## stetindite (CeSiO$_{4}$)
r2SCAN+SOC results
hole-band spin splitting: 0.00 meV
spin-splitting coefficient α$_{VB}$: 0.00 eV Å
spin splitting Δ$_{CB}$: 0.00 meV
conduction-band spin-splitting coefficient α: 0.00 eV Å

## RbLiU$_{2}$S$_{5}$ (I4/mcm)
DFT-r2SCAN results
electron band mass: 9.30 mₑ

## CaCuZn (Imm2)
DFT-r2SCAN results
ε$_{2}$^inter(3 eV): 5.9
ε$_{2}$^inter(5 eV): 3.5

## Y$_{2}$GeBr$_{2}$ (R-3m)
r2SCAN+rVV10 shifted to the HSE06 gap results
refractive index at 589 nm (E ⊥ c): 2.40
c-axis refractive index at 589 nm: 3.17

## Sc$_{3}$IrPd$_{2}$ (Cmmm)
DFT-r2SCAN results
absorption cross section per particle volume (C$_{abs}$/V) for a small sphere immersed in water, 400 to 700 nm: 27 μm²/μm³
absorption cross section per particle volume (C$_{abs}$/V) for a small sphere immersed in water, 700 to 1350 nm: 6.5 μm²/μm³

## PaICl (C2/m)
r2SCAN+rVV10 results
electric field gradient V$_{zz}$ at I: 10.3 ×10²¹ V/m²
I-site field-gradient asymmetry parameter: 0.10
magnitude of the I quadrupole coupling constant: 171 MHz
highest zero-field quadrupole resonance frequency of the I nuclei: 51.2 MHz
electric field gradient V$_{zz}$ at Cl: -0.82 ×10²¹ V/m²
Cl-site field-gradient asymmetry parameter: 0.31

## Ba$_{2}$LaUO$_{6}$ (I4/m)
r2SCAN+U results
average QTAIM atomic volume of Ba: 25.0 Å3
average QTAIM atomic volume of La: 18.1 Å3
average QTAIM atomic volume of U: 15.1 Å3
average QTAIM atomic volume of O: 15.5 Å3

## HfV$_{4}$S$_{8}$ (P6$_{3}$/mmc)
DFT-HSE06 results
calculated energy band gap: 1.20 eV

## MnPt$_{9}$Al$_{2}$ (P4/mmm)
DFT-r2SCAN results
partial DOS of Mn 3d states at E$_{F}$ per eV and Mn atom: 0.32
partial DOS of Pt 5d states at E$_{F}$ per eV and Pt atom: 0.83
partial DOS of Al 3p states at E$_{F}$ per eV and Al atom: 0.10

## Am3Mn4O12Y (Pm)
DFT-HSE06 results
calculated smallest direct band-gap energy E$_{g}$,dir: 1.83 eV

## K5SrNbP4 (Cc)
r2SCAN+rVV10 results
ΔH$_{f}$: -0.77 eV/atom

## CaRuSn2 (Cmcm)
DFT-r2SCAN results
absorption cross section per particle volume (C$_{abs}$/V) for a small sphere immersed in water, 400 to 700 nm: 17 μm²/μm³
absorption cross section per particle volume (C$_{abs}$/V) for a small sphere immersed in water, 700 to 1350 nm: 7.2 μm²/μm³

## Cs3GeSe3 (C2/c)
r2SCAN+rVV10 results
44 component of the elastic stiffness tensor in Voigt notation: 8.0 GPa
55 component of the elastic stiffness tensor in Voigt notation: 12.8 GPa
66 component of the elastic stiffness tensor in Voigt notation: 12.5 GPa
15 component of the elastic stiffness tensor in Voigt notation: -3.6 GPa
25 component of the elastic stiffness tensor in Voigt notation: 2.4 GPa
35 component of the elastic stiffness tensor in Voigt notation: -1.4 GPa

## Y$_{2}$TaRu$_{3}$ (Cmmm)
DFT-r2SCAN results
absorption cross section per particle volume (C$_{abs}$/V) for a small sphere immersed in water, 400 to 700 nm: 12 μm²/μm³
absorption cross section per particle volume (C$_{abs}$/V) for a small sphere immersed in water, 700 to 1350 nm: 5.1 μm²/μm³

## LiYBe$_{2}$H$_{8}$ (P-3m1)
DFT-r2SCAN results
energy separation ΔE to the next valence band: 0.33 eV

## CaPt$_{3}$AuB (P6/mmm)
DFT-r2SCAN results
ε$_{2}$^inter(0.5 eV): 22
ε$_{2}$^inter(0.75 eV): 29
ε$_{2}$^inter(1 eV): 33
ε$_{2}$^inter(1.25 eV): 38
ε$_{2}$^inter(1.5 eV): 30
ε$_{2}$^inter(2 eV): 19